| formula | symmetry | system | method | remark | result |
|---|---|---|---|---|---|
| Ir(111) clean surface | - | reaction Me* + H* → CH4 (ligand's removal by adsorbed hydrogen; following CH4 → Me* + H*), in-plane supercell area 1.02 nm² | rev-vdW-DF2//r2SCAN+rVV10 | not checked against measurements | activation energy E_a 0.66 eV; energy barrier of the reverse surface reaction, from adsorbed products 0.68 eV |
| reaction TaCl5(g) + 9/2 SiH3N(CH3)2(g) → TaSi2(s) + 9/2 CH3NCH2(g) + 5/2 SiCl2(g) + 9 H2(g) | - | - | CCSD(T) with measured sublimation enthalpies and rev-vdW-DF2's formation energy of the solid | - | ΔH_rxn(298 K) 7.56 eV |
| gaseous CH3CHCH2 | - | - | ωB97X-D3(BJ) | - | net dipole moment 0.39 D |
| gas-phase dissociation BEt2Cl⁺ → BEtCl⁺ + C2H5 | - | - | ωB97M-V//ωB97X-D3(BJ) | not checked against measurements | D(0 K) 1.16 eV |
| SnO2 (P42/mnm) with Bi on 6.25% of the Sn sites (1.7×10²¹ cm⁻³) | - | periodic array of neutral dopants, at the undoped r2SCAN lattice, no spin-orbit coupling | r²SCAN | not checked against measurements; its carriers are neither clearly free nor bound; the conduction band edge is ill-defined | doping-induced shift of the lowest sublevel of the split conduction band edge (majority spin) -0.960 eV; spectral weight of the lowest CBM-derived majority-spin level 61 %; shift ΔE of the second-lowest CBM-derived majority-spin level upon doping 1.000 eV; spectral weight of the second-lowest level into which the conduction band edge splits (majority spin) 38 % |
| diamond (carbon) | - | interstitial lithium atom, charge state -1, free-carrier scattering neglected, defect concentration 1 × 10²⁰ cm⁻³, T = 300 K, RTA | HSE06 (partly with r2SCAN force constants) + T-matrix and Boltzmann transport | the same calculation in r2SCAN missed its lab check on dopants that give free carriers; from a small supercell, whose images affect the defect strongly | 50% accumulation frequency of the lattice thermal conductivity 6.2 THz; mean free path below which phonons carry 50% of the heat 1900 nm |
| a-InGaZnO (In:Ga:Zn = 2:3:1) | - | O vacancy (charge +1; the missing O was bonded to 2 In and 1 Ga; nearest metals In at 2.3 Å, In at 2.4 Å, Ga at 2.9 Å, In at 3.0 Å and Zn at 3.4 Å) | r²SCAN | not checked against measurements; a learned potential made the glass; it may ionize in a larger cell; this form is never the stable one in HSE06 | root-mean-square width of the entire electron spin resonance spectrum arising from indium, gallium and hydrogen hyperfine interactions 596.2 mT; standard deviation of the complete electron paramagnetic resonance line shape from hyperfine coupling to all indium, gallium and hydrogen nuclei but the single largest contributor 42.6 mT; spin participation ratio (as a fraction of a cell of about 170 atoms) 0.039 |
| elementary step SiH2OH* + * → SiH2* + OH* on W(110) | - | - | rev-vdW-DF2 | - | length of the breaking O-Si bond in the transition state 2.55 Å; magnitude of the imaginary frequency at the transition state in the rigid-slab approximation 104 cm-1; net Bader charge on the adsorbate in the activated complex -0.80 e; ΔE_ZPE‡ for the forward reaction 0.00 eV |
| (10-14)[1-210] symmetric tilt GB in hcp Ti | - | - | r2SCAN + Landauer transport | this method missed its lab check | specific resistance, ↑ spin channel only 4.82 fΩ m²; RA_↓ 4.51 fΩ m² |
| β-Ga2O3 | C2/m | Zn on Ga's site, charge 0, spin 1/2, on the Ga site with 4 O at a mean 1.84 Å, about Cs symmetry, nucleus: Zn with 4 O at 1.89 to 2.02 Å, part of the defect, 2.02 Å from the atom with the most spin | DD-PBE0 on HSE06 geometries | the isotropic part lacks core polarization | ⁶⁷Zn isotropic hyperfine interaction A_iso -17.9 MHz; axial hyperfine parameter b(⁶⁷Zn) (where A∥ = a + 2b) 2.87 MHz |
| reaction La(NH2)3(g) + e⁻ → La(NH2)2⁺(g) + NH2(g) + 2e⁻ | - | - | B2GP-PLYP-D3(BJ)//ωB97X-D3(BJ) | not checked against measurements | thermodynamic threshold energy at 0 K 8.87 eV |
| gaseous Co(SiCl3)(CO)3⁺ | - | doublet, cation of: tricarbonyl(trichlorosilyl)cobalt | ωB97X-D3(BJ) | - | q_Hirshfeld(Co) 0.05 e; Hirshfeld charge on the trichlorosilyl ligand 0.44 e; minimum Hirshfeld charge on a single CO ligand 0.16 e; maximum Hirshfeld partial charge among the CO ligands 0.20 e; Hirshfeld ρ_s(Co) 1.08; Hirshfeld spin population on the trichlorosilyl ligand -0.11 |
| bare (10-10) face of AlN | - | surface Al atom (bonded to 3 N; 0.9 Å below the adsorbate-free surface's top heavy atom) beside reacted NF3 (split into N (on N) and 3 × F (on Al)), coverage 1.08 × 10¹⁴ cm⁻² | r2SCAN+rVV10 | other products may be lower | shortest Al–N bond length 1.76 Å; max. Al-N bond distance 1.86 Å |
| Si3Ge (P-4m2) with B on 4.17% of the Si sites (1.5×10²¹ cm⁻³) | - | ordered alloy, periodic array of neutral dopants, site beside 4 Si, at the undoped r2SCAN lattice, site symmetry -42m, no spin-orbit coupling | LAK on r2SCAN geometries | the same calculation in HSE06 missed its lab check; another form is close in energy, and other methods may prefer it | calculated shift in band-gap energy when the undoped host is given as many holes, balanced by a uniform negative background charge 0.030 eV; m*_opt (undoped host + jellium, same hole concentration) 0.391 m_0; bare plasma energy of the undoped host with the same number of holes in jellium 2.31 eV |
| OH-terminated amorphous TiO2 (4.1 OH nm⁻²) | - | reaction O-H* + Mo(NMe2)4 → O-Mo(NMe2)3* + HNMe2 (Mo(NMe2)4 = tetrakis(dimethylamido)molybdenum), A = 1.46 nm², P = 10 Pa | transition-state theory on r2SCAN+rVV10 | this method missed its lab check on sticking probabilities; a lower path may exist; one patch of a glass that a learned potential made | base-10 logarithm of the reverse rate coefficient in s⁻¹ at 250 °C 5.6; log10 of the reaction probability at 250 °C 0.0 |
| a-SiCN:H with 39 at.% H (modeled as Si36N22C28H54) | - | one H2O molecule, most stable location in one simulation box, center-to-nearest-atom distance in undisturbed glass: 2.09 Å, shortest contact: H···N 1.90 Å | rev-vdW-DF2 on r2SCAN+rVV10 geometries | not checked against measurements; the glass is a bond-switching model; for the intact gas, which may also react with the glass | insertion energy (from the gas phase, negative when bound) -0.51 eV |
| SiMe3Cl adsorbed on TiN(111), with a full layer of O in the places of the next N, and H on one O in three | - | molecular adsorption, coverage 1.08 nm⁻² | rev-vdW-DF2 | not checked against measurements; an idealized termination | binding energy to the surface (negative if bound) -0.56 eV |
| alpha-Al2O3 | R-3c | Ge on Al's site next to N on O's site, charge 0 | r²SCAN | such values missed their lab check, which had only other elements | defect-induced change in the 2p binding energy of one aluminum atom 2.2 Å from the center of the defect (initial-state model, relative to the perfect crystal) -0.39 eV; defect-induced change in the 2p binding energy of one aluminum atom 2.4 Å from the center of the defect (initial-state model, relative to the perfect crystal) -0.48 eV; defect-induced change in the 2p binding energy of one aluminum atom 2.6 Å from the center of the defect (initial-state model, relative to the perfect crystal) -0.40 eV; defect-induced change in the 2p binding energy of one aluminum atom 3.2 Å from the center of the defect (initial-state model, relative to the perfect crystal) 0.09 eV |
| bixbyite In2O3 | Ia-3 | Zn on In's site, C2-symmetric In site, charge -1, no free-carrier scattering | HSE06 (partly with r2SCAN force constants) + T-matrix and Boltzmann transport | the same calculation in r2SCAN missed its lab check on dopants that give free carriers; the defect's scattering is probably a little low | defect concentration at which κ_latt(300 K) is 10% below its defect-free value 3.1e+20 cm⁻³ |
| all-amorphous HfO2-on-InGaZnO4 stack | - | Ga atom (bonded to 4 O at 1.82 to 1.88 Å; 2.7 Å from the defect's centre; 5.8 Å into the amorphous InGaZnO4 from the interface) at an O vacancy (charge +2; 6.5 Å into the amorphous InGaZnO4 from the interface) in a stack | r2SCAN ΔSCF on HSE06 geometries | atoms' shifts narrowly missed their lab check; one small model of the interface | Ga 2p chemical shift relative to the same atom in the absence of the defect 0.46 eV |
| amorphous gallium-zinc oxide (2:1 Ga:Zn) | - | O atom (bonded to 2 Ga and 1 Zn; 3.94 Å from the defect) at an O vacancy (charge 0; the missing O was bonded to 2 Ga and 1 Zn; nearest metals Ga at 1.5 Å, Ga at 1.7 Å, Zn at 2.2 Å, Ga at 3.2 Å and Ga at 3.3 Å) | r²SCAN | such values missed their lab check; a learned potential made the glass | NQCC C_Q for ¹⁷O 4.98 MHz; electric-field-gradient (EFG) asymmetry η 0.73 |
| O_i at the asymmetric 64° GB (8 -9 1 12)/(3 2 -5 -18), hcp Ru | - | MLIP stability rank 3/159 (rank 1 most stable), solute coverage 0.8 atoms/nm² | LAK + Landauer transport | the same calculation in r2SCAN missed its lab check on pure metals' clean boundaries | additional specific resistance due to the solute 0.012 fΩ m²; resistance–area product (RA) 0.711 fΩ m²; 1 − T̄ for electrons incident from the (8 -9 1 12) grain (T̄ = mean transmission probability) 54.2 %; 1 − T̄ for electrons incident from the (3 2 -5 -18) grain (T̄ = mean transmission probability) 56.1 %; area-normalized Landauer conductance 0.7764 ×10¹⁵ S/m² |
| rock-salt hafnium nitride | #225 | - | LAK | not checked against measurements | total Fermi surface area, summed over both spins 46.1 Å⁻²; ⟨v_F⟩ 11.8 ×10⁵ m/s; electronic density of states at the Fermi energy, N(E_F) 0.295 states/(eV atom) |
| the aqueous cleavage of the Si-N bond of Si(NHSiH3)2(NH2)-NH2 (a cluster model of silicon nitride) by HF with H3O⁺ | - | 3 further explicit waters, etchant at 1 mol/L, its parts already together, associative path | DLPNO-CCSD(T)/CBS//B3LYP-D4 plus ωB97M-V/SMD solvation | this method missed its lab check; no saddle was found, so a constrained structure stands in for it | ΔG(separated reactants → Si-N cleavage TS3) at 25 °C -70.2 kJ/mol |